DFT results

When TlBeF5 (I-4) is calculated with r2SCAN+rVV10, the electron band mass is 0.70 m0.

When Pb3Cu2Si2S8 (C2) is calculated with r2SCAN+rVV10, the electron band mass is 0.72 m0.

We ran r2SCAN+rVV10 on monoclinic Y(TeO3)F (P21/m) and found that its electron band mass is 1.42 m0.

We ran r2SCAN+rVV10 on tetragonal Na2PbF6 (P42/mnm) and found that its electron band mass is 0.98 m0.

We ran r2SCAN+rVV10 on rhombohedral MgGa2GeO6 (R3) and found that its electron band mass is 0.31 m0.

When olivine LiInGeO4 is calculated with r2SCAN+rVV10, the electron band mass is 0.35 m0.

We ran r2SCAN+rVV10 on LiAsClF5 (P1) and found that its electron band mass is 1.17 m0.

We ran r2SCAN+rVV10 on tetragonal HgTh(AsO4)2 (I-4) and found that its electron band mass is 0.37 m0.

When orthorhombic AlAsO4 (Cmmm) is calculated with r2SCAN+rVV10, the electron band mass is 0.34 m0.

We ran r2SCAN+rVV10 on HgBe2F6 (C2/c) and found that its electron band mass is 0.76 m0.

When rhombohedral TlAlF6 (R-3) is calculated with r2SCAN meta-GGA, the electron band mass is 0.74 m0.

We ran r2SCAN+rVV10 on orthorhombic PbCu2SiS4 (Pmn21) and found that its electron band mass is 0.64 m0.

When PbInF7 (P21/c) is calculated with r2SCAN+rVV10, the electron band mass is 0.51 m0.

We ran r2SCAN+rVV10 on tetragonal HgCd2F6 (I4/mmm) and found that its electron band mass is 0.41 m0.

When rhombohedral Na2SnCl6 (R3) is calculated with r2SCAN meta-GGA, the electron band mass is 1.33 m0.

When InOBr (Pmmn) is calculated with r2SCAN meta-GGA, the electron band mass is 0.30 m0.